Calculated properties

In2SnSiO6 (P31m)
functional: BLYP
formation energy referenced to the P-31m phases of InSiO3 and InSnO3: -21.94 meV/atom